DFT results

compound  space group  system  method  remark  result
Bi₂Ir₂O₇  Fd3̄m, #227  r2SCAN-optimized geometry  LAK  -  ballistic conductance per unit area across the (001) plane 0.330 ×10¹⁵ S/m²; ballistic conductance per unit area across the (110) plane 0.332 ×10¹⁵ S/m²; ballistic conductance per unit area across the (111) plane 0.314 ×10¹⁵ S/m²
methylated amorphous SiO₂ with 2.8 Si-CH₃/nm² and 1.4 OH/nm² (model of SiOCH)  -  reaction MeSO3H → O3SMe* + H* (by O-H scission, opening one of the surface's Si-O bonds; MeSO3H = methanesulfonic acid), surface cell area 1.45 nm², p = 10 Pa  transition-state theory on rev-vdW-DF2//r²SCAN+rVV10  this method missed its lab check on sticking probabilities; one patch of a glass that a learned potential made; the product can fall back, so it assumes a further step that takes 1 s; the slab may have a lower form; with estimated vibrations  log10 of the net rate per site in s⁻¹ at 150 °C, ignoring competing reactions -20.3; log10 of the net rate per site in s⁻¹ at 250 °C, ignoring competing reactions -19.2; log10 of the net rate per site in s⁻¹ at 350 °C, ignoring competing reactions -18.4; log10 of the net rate per site in s⁻¹ at 450 °C, ignoring competing reactions -17.8